Crystal & Symmetry & Theory & Modulus of rigidity [GPa] & Young's modulus [GPa] \\
\hline
Mn3Nb6O11 & P-3m1 & r2SCAN & 76 & 201 \\
Bi$_{2}$Ag$_{3}$Cs$_{3}$ & #166 & r2SCAN & 6 & 17 \\